DFT results

Formula & Space group & System & Functional & Remark & Result & observed \\
\hline
cubic Ir & Fm$\bar{3}$m, No. 225 & isolated [111] nanowire with a diameter of 0.44 nm, made, 7 atoms in one repeat length & PBEsol on rescaled r2SCAN geometries & another spin state competes & calculated band gap 0.08 eV & undoped Ir (fcc, Fm-3m): band gap = 0 eV (a metal, no gap) \\
third transition state for Si–N bond cleavage by aqueous OH⁻ in the silicon nitride cluster model Si(OH)$_{3}$-NH$_{2}$ & - & 1 further explicit water, etchant at 1 mol/L, associative path; at this point: H transfer & B3LYP-D4/C-PCM & - & length of the Si–N bond to the leaving group 2.046 Å; imag. freq. (abs. value) 871 cm⁻¹ & - \\
amorphous SiO$_{2}$ surface bearing 4.1 OH groups per nm² & - & reaction O-H* + MoCl5 → O-MoCl4* + HCl at a full inhibitor layer of pinacolborane (bound by HBpin + H* → BC6H12O2* + H2; 2.8 per nm²), less one molecule per cell,, 10 Pa gas pressure, 1.45 nm² cell & transition-state theory on optB88-vdW//r2SCAN+rVV10 & not checked against measurements; one patch of a glass that a learned potential made; the slab has a lower form; with estimated vibrations & Arrhenius activation energy for reaction from the adsorbed state (400 °C) 1.02 eV; log10(k/s⁻¹) from the adsorbed state at 400 °C 4.5; base-10 logarithm of the reverse rate coefficient in s⁻¹ at 400 °C 8.4; E$_{a}$ for desorption of the gaseous product (Arrhenius, 400 °C) 0.34 eV; 400 °C desorption rate constant of the gaseous product, as log10(k/s⁻¹) 11.7; log10 of the reaction probability per impingement at T = 400 °C -5.8 & - \\
Si2N2O & Cmc21 & P on Si's site next to interstitial H, charge -1, spin 1/2, about C1 symmetry, nucleus: O with 1 P at 1.63 Å and 1 Si at 1.64 Å, 1.63 Å from the atom with the most spin & DFT-HSE06 & this charge is never the stable one & isotropic ¹⁷O hyperfine constant A$_{iso}$ -7.28 MHz; anisotropic ¹⁷O hyperfine coupling constant b (A∥ = a + 2b) -9.51 MHz; ¹⁷O quadrupole coupling constant -5.27 MHz; electric field gradient asymmetry parameter 0.63; Voronoi atomic spin population ρ 0.059 electrons; s-projected spin magnetization within the atom's PAW sphere 0.001 electrons & - \\
a-Ga$_{2}$O$_{3}$ & - & O atom (bonded to 3 Ga at 1.85 to 1.92 Å) (the lower in coupling of 2 such), quenched sample no. 4, free of defects & HSE06 on r2SCAN geometries & such values missed their lab check; a learned potential made the glass & ¹⁷O quadrupolar coupling constant C_Q 5.85 MHz & - \\
hydroxylated ($\bar{1}$11) surface of monoclinic ZrO$_{2}$, with 4.5 bridging OH groups per nm² & - & reaction O-H* + HfCl4 → O-HfCl3* + HCl at a full inhibitor layer of bis(dimethylamino)dimethylsilane (bound by SiMe2(NMe2)2 + H* → SiC4H12N* + C2H7N; 2.3 per nm²), less one molecule per cell,, slab cell with a surface area of 1.33 nm² & HSE06-D3(BJ)//r2SCAN+rVV10 & not checked against measurements & saddle-point energy relative to the isolated reactants -2.52 eV; activation barrier from the adsorbed state 1.09 eV; shift of the transition-state energy by the inhibitor, inhibited less uninhibited surface, each at its best site 0.29 eV; reaction energy with the products still adsorbed, referenced to the separated reactants -2.89 eV; reaction energy between isolated reactants and isolated products -2.51 eV & - \\
OH⁻-mediated Si–O bond scission in the SiO$_{2}$ model cluster Si(OH)$_{3}$-OSiH$_{3}$ in water & - & 2 additional explicit H₂O, etchant at 1 mol L⁻¹, associative reaction path & PBE0-D3(BJ)/SMD//B3LYP-D4 & this method missed its lab check & Gibbs free energy of association of the separated reactants into the reactant complex at 25 °C -27.4 kJ/mol; free energy of the Si–O bond-forming transition state TS1 relative to the isolated reactants at 25 °C 28.9 kJ/mol; ΔG$_{IM}$ relative to the sum of the isolated reactants (adduct intermediate, T = 25 °C) 0.0 kJ/mol; Gibbs free energy change ΔG on going from the separated reactants to the second TS (Si–O scission) at 25 °C 19.7 kJ/mol; relative free energy of the product complex (PC) at 25 °C, with the sum of the isolated reactants set to zero -31.7 kJ/mol & - \\
hexagonal SiC & P6$_{3}$mc, No. 186 & oxygen occupying the silicon site at a single Shockley fault with (4,2) stacking on the (0001) plane, 6H, Zhdanov sequence towards the Si face, q = 0 & PBEsol on r2SCAN geometries & not checked against measurements & segregation energy at the site closest to the fault plane (negative = bound) 0.019 eV; segregation energy at the lowest-energy site near the fault (negative = bound) -0.004 eV & - \\